We ran r2SCAN+rVV10 on tetrakis(dimethylamido)zirconium adsorbed on a full inhibitor layer of aniline (bound by aniline + OH* → C6H6N* + H2O; 2.3 per nm²) on hydroxylated m-ZrO₂(1̄11) surface (4.5 bridging OH/nm²) (supercell area of 1.33 nm²) and found that its shortest H–Zr distance between the molecule and the surface (H in the molecule, Zr in the surface) is 2.49 Å, its vertical position of the precursor's Zr atom relative to the topmost non-hydrogen atom of the unperturbed layer, positive above is 1.7 Å and its total Bader charge of the adsorbed molecule is 0.02 e.